Simulation summary

- CH3CH2C_ads → CH3CHC_ads + H_ads on silicon-terminated tetragonal MoSi2(112): rev-vdW-DF2 (remark: this method missed its lab check) activation barrier from the adsorbed reactant 1.14 eV
- the reaction CH2NH2* → CHNH2* + H* on Ru(10-15): optB88-vdW//rev-vdW-DF2 (remark: the same calculation in rev-vdW-DF2 missed its lab check) activation barrier from the adsorbed reactant 0.73 eV
- isomerization of the cyclic adsorbate cyclo[CCCH(O)CHCH]* to ring-opened CCHCHCH(C)O* on Ir(211): optB88-vdW//rev-vdW-DF2 (remark: the same calculation in rev-vdW-DF2 missed its lab check) activation barrier from the adsorbed reactant 0.90 eV
- Al(CH3)I2* dissociation into AlI2* and CH3* on the Al/Sc-terminated Al3Sc(111) surface: RPBE//rev-vdW-DF2 activation barrier from the adsorbed reactant 1.09 eV, energy of the transition state relative to the gas-phase reactant -0.03 eV
- HCl(ads) → Cl(ads) + H(ads) on Mo(110) with 8.0 Cl atoms per nm² preadsorbed, surface cell area 1.12 nm²: r2SCAN+rVV10//rev-vdW-DF2 (remark: the same calculation in rev-vdW-DF2 missed its lab check on clean surfaces' barriers; the layer rearranges into a higher form than its reference, and a lower one may exist; the saddle is mainly another motion than the bond's breaking) activation barrier from the adsorbed reactant 0.49 eV, reverse activation barrier from the separately adsorbed products 2.05 eV
- reaction Ti(CH3CH(CH3)O)4(NH3)* → Ti(CH3CH(CH3)O)4(NH2)* + H* on N/Ti-terminated TiN(100): RPBE//rev-vdW-DF2 (remark: the barrier may be too low, as DFT didn't follow the whole path) activation barrier from the adsorbed reactant 2.46 eV
- reaction Co(acac)2* → Co(CH3C(O)CHC(CH2)O)(acac)* + H* on Al/Co-terminated CoAl(110), acac: acetylacetonate: rev-vdW-DF2 (remark: this method missed its lab check) activation barrier from the adsorbed reactant 0.16 eV, energy of the transition state relative to the gas-phase reactant -2.58 eV
- the reaction TiBr2* → TiBr* + Br* on Si-terminated C54-TiSi2(111): RPBE//rev-vdW-DF2 activation barrier from the adsorbed reactant 0.28 eV